Computed values

When CaBi2Se4 (calcium bismuth selenide) [R-3m] is calculated with AMSET (on r²SCAN's bands), the electron mobility in the photodiode is 59.2 cm2/V·s and the photodiode hole mobility μh is 7.1 cm2/V·s.
We ran AMSET (on r²SCAN's bands) on Ba5B4O10F2 [C2/c] and found that its electron mobility in the photodiode is 4.5 cm2/V·s and its photodiode hole mobility μh is 0.4 cm2/V·s.
When RbScMo2O8 (rubidium scandium molybdenum oxide) [P-3m1] is calculated with AMSET (on r²SCAN's bands), the electron mobility in the photodiode is 8.9 cm2/V·s and the photodiode hole mobility μh is 2.6 cm2/V·s.
When Ba2CuO2Cl [R-3m] (wavelength: 248, thickness: 2000, diameter: 80, bias: 5, gap: HSE06, bands: semilocal, electron mobility: 11, permittivity: 11) is calculated with a device simulation on DFT inputs (remark: with an input set by hand), the electron mobility in the photodiode is 11.0 cm2/V·s.
We ran AMSET (on HSE06's bands) on Ba2Ag2Se3 (barium silver selenide) [C2/m] (wavelength: 850, thickness: 1500, diameter: 30, bias: 3, gap: HSE06, bands: hse06) and found that its electron mobility in the photodiode is 66.3 cm2/V·s and its photodiode hole mobility μh is 14.0 cm2/V·s.
We ran AMSET (on r²SCAN's bands) on Ba6BiP3 (barium bismuth phosphide) [P2_1/m] and found that its electron mobility in the photodiode is 22.8 cm2/V·s and its photodiode hole mobility μh is 17.1 cm2/V·s.
When Cd4TeS3 [P-43m] (wavelength: 670, thickness: 2500, diameter: 30, bias: 5, gap: HSE06, bands: semilocal) is calculated with AMSET (on r²SCAN's bands), the electron mobility in the photodiode is 361.2 cm2/V·s and the photodiode hole mobility μh is 23.1 cm2/V·s.
We ran AMSET (on r²SCAN's bands) on brownmillerite dicalcium aluminate and found that its electron mobility in the photodiode is 69.5 cm2/V·s and its photodiode hole mobility μh is 14.7 cm2/V·s.
When Sr3Ga2As4 (strontium gallium arsenide) [C2/c] is calculated with AMSET (on r²SCAN's bands), the electron mobility in the photodiode is 70.1 cm2/V·s and the photodiode hole mobility μh is 77.6 cm2/V·s.
We ran AMSET (on r²SCAN's bands) on CsHg2Br4 (cesium mercury bromide) [P-1] (wavelength: 355, thickness: 2000, diameter: 80, bias: 5, gap: HSE06, bands: semilocal) and found that its electron mobility in the photodiode is 1.4 cm2/V·s and its photodiode hole mobility μh is 0.4 cm2/V·s.
We ran AMSET (on HSE06's bands) on CaB2C6 [Amm2] (wavelength: 850, thickness: 800, diameter: 10, bias: 2.8, gap: HSE06, bands: hse06) and found that its electron mobility in the photodiode is 504.8 cm2/V·s and its photodiode hole mobility μh is 630.1 cm2/V·s.
When chalcopyrite magnesium germanium arsenide (wavelength: 940, thickness: 600, diameter: 5, bias: 1.2, gap: HSE06, bands: hse06, shift: -0.18) is calculated with AMSET (on HSE06's bands) (remark: with an input set by hand), the electron mobility in the photodiode is 2747.1 cm2/V·s and the photodiode hole mobility μh is 390.6 cm2/V·s.